At the SevenNet-0+D3(BJ) (machine-learned potential) level, neutral interstitial lithium in Sn₃GeO₈ [Immm] (24-site supercell, all Δμ = 0 relative to the elemental phases) shows a defect formation energy of -1.05 eV.

According to TASK, Zn₄TeSe₃ [I4mm] has a hole mass (harmonic mean over directions) of 0.451 m_e.

According to GGA-PBEsol, the (101) surface of Ti₅Co₃Al₂ [P4/mmm] (11.3 Å thick film) (remark: doubtful: two programs disagree under PBEsol) has a density of states within about 0.2 eV of the Fermi level of 0.993 states/eV per atom.

At the r²SCAN level, substitutional molybdenum on the indium site in CuAu-type copper indium sulfide (1-in-8 replacement) shows a substitution energy of 1.68 eV.

At the HSEsol level, TaRh2Al [I4/mmm] shows a calculated band gap of 0.00 eV.

According to GGA-PBEsol, Ti substituting for Co in B2 CoAl [Pm-3m] (1 in 16) has a density of states within about 0.4 eV of the Fermi level of 0.582 states/eV per atom, a spin polarisation near the Fermi level of 13.47 %, a net spin moment of the cell of 2.382 μB and a largest spin moment on one atom of 0.373 μB.

According to r²SCAN+D3(BJ), SiBiTe3 [R-3] has an energy of formation of -0.22 eV/atom.

According to MACE-MPA-0+D3(BJ) (machine-learned potential), P substituting for S (site 2 of 3) in Zn6S3Se2Te [Cm] (1 in 9) has a substitution energy of 1.50 eV.

At the r²SCAN level, a (101)-cut slab of Sr₃Ca₄ (t_film ≈ 9 Å, surface ∥ parent {710}_cubic, outermost Ca → Ba) shows a calculated band gap of 0.00 eV.

At the optPBE-vdW level, the (110) surface of Cs₂ThH₂S₄ [P1̄] (9.8 Å thick film) shows an ionization energy of 4.78 eV.

According to GGA-PBEsol, substitutional phosphorus on the nitrogen site (next to 3 Hf and 3 Sc) in Sc₂HfN₃ [P3̄m1] (1-in-12 replacement) has a substitution energy of 3.56 eV.

According to GGA-PBEsol, the (001) surface of Cs₂Po₅ [C2/m] (10.6 Å thick film) has a calculated band gap of 0.28 eV.